Computed values

HSE06+D3 run on GaSeSi₂ (space group P-3m1, No. 164), temperature: 300 finished: phonon thermal conductivity in the direction of highest conductivity at 300 K from HSE06 Boltzmann transport calculations = 30.86 W m-1 K-1, average isotopically pure lattice thermal conductivity at 300 K (BTE, HSE06) = 22.75 W m-1 K-1, 4ph share of the total scattering rate of heat-carrying phonons at 300 K (HSE06 phonon BTE) = 7.3 %, mean free path above which phonons carry half of the heat at 300 K (Boltzmann transport, HSE06) = 88.3 nm, lattice thermal conductivity κa at 300 K (Boltzmann transport, HSE06 hybrid functional) = 30.86 W m-1 K-1, κL along b at 300 K (BTE, HSE06) = 30.86 W m-1 K-1
r2SCAN+DMFT at 600 K with no U on the anions and a fixed double counting, paramagnetic, from the conductivity under 0.5 eV run on ordered Cs₀.₅Na₀.₅Fe₂As₂ (space group P4/mmm, No. 123), double counting: fixed, kelvin: 600, wavelength: 633 finished: DMFT plasma frequency from the optical conductivity below 0.5 eV = 2.43 eV
r2SCAN run on N₄NbTi₃ (space group Pm-3m, No. 221) finished: enthalpy of formation = -1.74 eV per atom
r2SCAN+U run on Bi₂CuFeO₆ (space group R3, No. 146) finished: bulk elastic modulus = 120 GPa
anisotropic Eliashberg theory in r2SCAN run on ScNb5C6 (space group P-3m1), spin-orbit: if heavy finished: Tc (anisotropic Eliashberg, r2SCAN, any SOC correction included) = 12.3 K
HSE06 with independent particles, at long wavelengths run on B1 strontium monotelluride, wavelength: 589 finished: HSE06 independent-particle refractive index in the long-wavelength limit = 2.30, zero-frequency IPA birefringence from the HSE06 band structure = 0.000 [experiment: refractive index 2.408 (at 589 nm)]
r2SCAN run on (01-15) B₆BaGe₂ surface (space group R3m, No. 160) (remark: may be polar) finished: γ_surf = 1.40 J/m^2
the Boltzmann equation for a metal (on r2SCAN's electron-phonon coupling, with PBEsol's spin-orbit correction) run on CaIrRh (space group Cmcm, No. 63), spin-orbit: if heavy finished: resistivity due to electron-phonon scattering at 300 K = 35.65 μΩ·cm, phonon-limited resistivity at 300 K along the most conductive direction (r2SCAN, with any spin-orbit correction) = 28.96 μΩ·cm, r2SCAN electrical resistivity anisotropy ratio (max/min, including any SOC correction) = 1.48, electron MFP at 300 K = 4.6 nm, electron transport relaxation time τtr at 300 K (Drude model, r2SCAN, incl. any SOC correction) = 9.4 fs, r2SCAN resistivity of a square wire of width 8 nm at 300 K, including any spin-orbit correction = 41.6 μΩ·cm